First-principles data

Q: What does PET-MAD-S 1.6 (machine-learned potential) give for a neutral Pt-on-Te antisite (site 1 of 2) in Pt5Se8Te2 in P3m1 (45-atom cell, from the pure elements) (remark: doubtful: it includes the strain energy of another functional's geometry)?
A: The formation energy is 1.50 eV.